Calculated properties

- Ir(111) surface with a 1/4 ML (2×2) oxygen overlayer in fcc hollow sites, surface Ir atom (bonded to 9 Ir, and to C and Cr of the adsorbate; 1.2 Å below the adsorbate-free surface's top heavy atom) beside reacted Cr(CO)6 (split into C4CrO4 (on Ir), CO2 (with O from the slab, with no bond to the surface) and CO (on Ir)), 0.98 nm⁻² coverage: r2SCAN+rVV10 (remark: other products may be lower) shortest Ir–Ir bond 2.70 Å, d_max(Ir–Ir) 2.75 Å, Ir–C bond length to the adsorbate 2.12 Å, Ir–Cr bond length to the adsorbate 2.58 Å